MoO₂Cl₂ adsorbed on the Mo(110) surface precovered with 5.3 × 10^14 H atoms/cm², cell cross-section 1.12 nm^2 | r²SCAN+rVV10//rev-vdW-DF2 (remark: the same calculation in rev-vdW-DF2 missed its lab check on clean surfaces; it may split as it lands) | E_ad (negative = bound): -5.44 eV | coverage-induced change in adsorption energy from the clean surface (positive if weaker): 0.13 eV
aniline adsorbed on Si0.5Ge0.5(100), with OH on each dimer's Si and H on its Ge, on alternate sides of the row, intact molecule, surface coverage 0.82 nm^-2 | ωB97M-V//r²SCAN+rVV10 (remark: not checked against measurements; one random arrangement of the alloy) | energy of adsorption, negative when adsorption is favorable: -0.79 eV